Simulation summary

| Formula | Symmetry | Case | Method | Debye temperature derived from elastic moduli [K] |
|---|---|---|---|---|
| ordered Mg$_{0.5}$Cd$_{0.5}$As$_2$ | F222 | superlattice with 1/1 periodicity | PET-OMat-S (machine-learned potential) | 200.9 |
| Sc$_2$S$_2$Se | Immm | - | rev-vdW-DF2 | 384.7 |
| magnesium beryllium selenide (MgBeSe$_2$) | I-42d | - | PBEsol | 322.2 |
| barium tin telluride (Ba$_3$SnTe$_4$) | Pm-3m | - | PET-OMAD-S (machine-learned potential) | 169.1 |
| B4N3P | Cm | - | PET-MAD-S 1.6 (machine-learned potential) | 1468 |
| intermetallic SrNiCu$_2$ | R3m | - | HSE06 | 256.0 |
| ordered Sr$_{0.25}$Ca$_{0.75}$S | P4/mmm | - | LDA | 431.8 |
| ordered Mg$_{0.25}$Hg$_{0.75}$Se$_{0.25}$Te$_{0.75}$ | Amm2 | - | r2SCAN | 144.8 |